| formula | space group | case | method | remark | result |
|---|---|---|---|---|---|
| W3In | Pm-3n | - | r2SCAN | - | cell volume per atom 16.6 Å³/atom |
| orthorhombic Ta4MnFe2Co3Si2 | Amm2 | - | r2SCAN | the magnetic order is undecided | net magnetic moment μ 0.00 μ_B/atom |
| orthorhombic Re3C | Pnma | no spin | r2SCAN | - | cell volume per atom 12.2 Å³/atom |
| monoclinic CaSn(CO3)2 | P21 | - | r2SCAN | - | theoretical direct gap Eg^dir 4.21 eV |